formula & symmetry & functional & result \\
\hline
BaAuSi & Immm & r2SCAN meta-GGA & surface energy γ of the lowest-energy face in its most stable termination 0.52 J/m² \\
Sc3Si2 & P4/mbm & GGA-PBE & surface energy γ of the lowest-energy face in its most stable termination 1.33 J/m² \\
Rh$_{3}$BaGe$_{2}$ & Imma & r2SCAN meta-GGA & surface energy γ of the lowest-energy face in its most stable termination 1.00 J/m² \\
La4C2Cl5 & Immm & r2SCAN+rVV10 & surface energy γ of the lowest-energy face in its most stable termination 0.36 J/m²; Φ (lowest-energy face, lowest-energy termination) 2.06 eV \\
Rh$_{4}$RaGe$_{3}$ & P4/mmm & r2SCAN meta-GGA & surface energy γ of the lowest-energy face in its most stable termination 0.72 J/m²; Φ (lowest-energy face, lowest-energy termination) 2.37 eV \\